[r2SCAN on HSE06 geometries] 4H-SiC in P63mc, C on Si's site next to O on C's site, 4H polytype, charge +1, spin 1/2, on the hexagonal site of C and the quasi-cubic site of Si, about Cs symmetry, nucleus: Si with 4 C at 1.87 to 1.91 Å, 2.67 Å from the atom with the most spin, mean of 2 alike (remark: the isotropic part lacks core polarization): isotropic hyperfine interaction with the ²⁹Si nucleus = -75.2 MHz, ²⁹Si dipolar hyperfine coupling T (A∥ = a_iso + 2T) = -4.57 MHz